cubic intermetallic TiIn (Pm-3m, #221), on the lattice of HfIn by vdW-DF-cx (remark: without LO-TO splitting) => highest phonon wavenumber at q = 0 (without LO–TO splitting) 171 cm-1